methylated amorphous SiO2 (a model of SiOCH), with 2.8 Si-CH3 and 1.4 OH per nm², reaction O-H* + Ru(EtCp)2 → O-Ru(EtCp)* + EtCpH (Ru(EtCp)2 = bis(ethylcyclopentadienyl)ruthenium) at a full inhibitor layer of butyltrihydroxysilane (bound by Si(nBu)(OH)3 → SiC4H11O3* + H*; 2.8 per nm²), less one molecule per cell,, 1.45 nm² cell by optB88-vdW//r²SCAN+rVV10 (remark: not checked against measurements; one patch of a glass that a learned potential made; the slab may have a lower form) → transition-state energy (relative to the separated reactants) 1.57 eV, activation barrier (from the adsorbed state) 2.76 eV, shift of the transition-state energy by the inhibitor (inhibited less uninhibited surface, each at its best site) 0.76 eV, reaction energy (from the separated reactants to the adsorbed products) 0.64 eV, reaction energy (from the separated reactants to the separated products) 1.74 eV